DFT results

Crystal	Space group	Case	Method	Remark	Result	experimental value
trigonal ordered ZrS1.5Te0.5	No. 156	+1.5% biaxial strain in the (0001) plane	PBE+D3(BJ)	-	electronic density of states near the Fermi level (within about 0.2 eV) 0.472 states/eV per atom; strain energy 4.022 meV per atom; mean in-plane normal stress in the tension-positive convention 1.842 GPa	-
orthorhombic TiVGe2	No. 47	at 1.5 GPa	PET-OMat-S (machine-learned potential)	-	mean atomic volume 15.2 Å3/atom	-
tetragonal zirconium oxysulfide	No. 129	-	GLLB-SC	-	orientationally averaged effective hole mass (harmonic average) 0.541 m_0	-
trigonal ordered Cd0.5Hg0.5S	No. 156	-	DFT-LDA	-	mean atomic volume 24.7 Å3/atom	-
hexagonal ordered Ge0.5Si0.5O2	No. 173	at 12 GPa	PET-OMat-S (machine-learned potential)	-	mean atomic volume 14.1 Å3/atom	-
trigonal Cd2Bi2Se5	No. 164	-	rev-vdW-DF2	-	B0 43 GPa	-
norsethite BaMgC2O6	No. 166	+0.75% biaxial strain in the (10-10) plane	GGA-PBE	-	me* 0.96 m_0	-
monoclinic Ni3Al4	No. 12	+0.75% shear strain between [001] and [010]	vdW-DF-cx	-	electronic density of states near the Fermi level (within about 0.2 eV) 0.493 states/eV per atom	-
trigonal zinc germanium nitride	No. 156	+0.75% biaxial strain in the (0001) plane	PET-OMat-S+D3(BJ) (machine-learned potential)	-	lowest q = 0 optical phonon frequency ν_opt (minus sign if imaginary) 121.4 cm^-1	-
NaFeO2	R-3m	no spin	rev-vdW-DF2	doubtful	electronic density of states near the Fermi level (within about 0.4 eV) 0.972 states/eV per atom	-
tetragonal copper gallium sulfide	No. 123	-	GGA-PBEsol	-	theoretical energy gap 0.00 eV	CuGaS2 (phase not stated): band gap = 2.4 eV (approximate)
rhombohedral MgCuO2	No. 166	-	PET-OMat-S (machine-learned potential)	without LO-TO splitting	ω_max(Γ) 480 cm^-1	-